Formula & Symmetry & System & Theory & Result & lab value \\
\hline
Rb$_{5}$AuSn$_{4}$ & P-1 & - & r²SCAN & mass per unit volume 4.14 g/cm3; decomposition energy (negative if stable) 33 meV atom⁻¹; energy of cohesion 2.35 eV/atom & - \\
CsSn & P42/nmc & - & r²SCAN & mass per unit volume 4.52 g/cm3; decomposition energy (negative if stable) 77 meV atom⁻¹; energy of cohesion 2.31 eV/atom & - \\
NaBeSb & P6$_{3}$/mmc & - & r²SCAN+rVV10 & mass per unit volume 3.74 g/cm3; decomposition energy (negative if stable) 5 meV atom⁻¹; energy of cohesion 2.89 eV/atom & density 3.71 g/cm³ (Ni2In type, directly measured density) \\
RhAsP & P21/c & - & r²SCAN & mass per unit volume 7.09 g/cm3; decomposition energy (negative if stable) -16 meV atom⁻¹; energy of cohesion 4.57 eV/atom & - \\
LiHg & P6$_{3}$/mmc & - & r²SCAN & mass per unit volume 8.55 g/cm3; decomposition energy (negative if stable) 136 meV atom⁻¹; energy of cohesion 1.26 eV/atom; DOS at E$_{F}$ 0.39 per eV per atom & - \\
HfSeS & P3m1 & - & r²SCAN+D4 & mass per unit volume 6.61 g/cm3; decomposition energy (negative if stable) 2 meV atom⁻¹ & - \\
Sr$_{8}$Fe$_{2}$As$_{2}$O$_{7}$ & R-3m & - & r²SCAN & mass per unit volume 5.21 g/cm3; decomposition energy (negative if stable) 63 meV atom⁻¹; energy of cohesion 4.89 eV/atom; DOS at E$_{F}$ 0.12 per eV per atom & - \\
B$_{2}$CNi$_{2}$Tm & I4/mmm, #139 & - & GGA-PBE & mass per unit volume 8.28 g/cm3; decomposition energy (negative if stable) -28 meV atom⁻¹; DOS at E$_{F}$ 0.58 per eV per atom & - \\
CuTa$_{3}$S$_{6}$ & P6$_{3}$22 & - & r²SCAN & mass per unit volume 7.45 g/cm3; decomposition energy (negative if stable) 6 meV atom⁻¹; energy of cohesion 5.66 eV/atom; DOS at E$_{F}$ 0.50 per eV per atom & - \\
Li$_{3}$LaI$_{6}$ & C2 & - & r²SCAN+rVV10 & mass per unit volume 4.45 g/cm3; energy of cohesion 3.28 eV/atom & - \\
LiMgH$_{3}$ & R-3 & - & r²SCAN & mass per unit volume 1.19 g/cm3; decomposition energy (negative if stable) 19 meV atom⁻¹; energy of cohesion 2.39 eV/atom & - \\
Na$_{2}$Mn$_{3}$Cl$_{8}$ & R-3m & - & r²SCAN+U & mass per unit volume 2.61 g/cm3; decomposition energy (negative if stable) 0 meV atom⁻¹ & - \\
La$_{3}$Au$_{3}$Bi$_{4}$ & I-43d & - & r²SCAN+rVV10 & mass per unit volume 11.10 g/cm3; decomposition energy (negative if stable) -78 meV atom⁻¹; energy of cohesion 4.38 eV/atom & - \\
Ba$_{2}$ReTcO$_{6}$ & P4/mmm & - & r²SCAN & mass per unit volume 8.27 g/cm3; decomposition energy (negative if stable) 16 meV atom⁻¹; energy of cohesion 5.85 eV/atom & - \\
PbO & Pmmn & - & optB86b-vdW & mass per unit volume 9.11 g/cm3; decomposition energy (negative if stable) -191 meV atom⁻¹ & PbO (phase not stated): density 9.6 g/cm³ \\
NaAg(NO$_{2}$)$_{2}$ & Pmm2 & - & r²SCAN & mass per unit volume 3.47 g/cm3; energy of cohesion 3.64 eV/atom & NaAg(NO2)2 (II, Fdd2): density 3.26 g/cm³ (298 K) \\
(SI$_{2}$)(POI$_{3}$) & P1 & - & r²SCAN+D4 & mass per unit volume 3.94 g/cm3; decomposition energy (negative if stable) 160 meV atom⁻¹ & - \\
Mo$_{4}$NiB$_{3}$ & I4/mcm & - & r²SCAN & mass per unit volume 8.96 g/cm3; decomposition energy (negative if stable) 59 meV atom⁻¹; energy of cohesion 6.11 eV/atom; DOS at E$_{F}$ 0.48 per eV per atom & - \\
RbAgCdTe$_{2}$ & I-4m2 & - & GGA-PBEsol & mass per unit volume 6.02 g/cm3 & - \\
RbCuCN2 & P63/mmc & no spin & r²SCAN & mass per unit volume 2.30 g/cm3; energy of cohesion 4.51 eV/atom & - \\
CrNiAs & P-62m & nonmagnetic calculation & GGA-PBE & mass per unit volume 8.18 g/cm3; energy of cohesion 4.04 eV/atom; DOS at E$_{F}$ 1.31 per eV per atom & - \\
Ca$_{4}$SeS$_{3}$ & Cmmm & - & r²SCAN+rVV10 & mass per unit volume 2.95 g/cm3; decomposition energy (negative if stable) 8 meV atom⁻¹; energy of cohesion 5.04 eV/atom & - \\
Mn$_{5}$Pt$_{4}$Sb$_{4}$ & P-43m & - & GGA-PBE & mass per unit volume 10.29 g/cm3; decomposition energy (negative if stable) 118 meV atom⁻¹; energy of cohesion 4.28 eV/atom; DOS at E$_{F}$ 0.20 per eV per atom & - \\
Tl$_{2}$MnF$_{6}$ & Fm-3m & - & r²SCAN+U & mass per unit volume 6.27 g/cm3; decomposition energy (negative if stable) -4 meV atom⁻¹ & - \\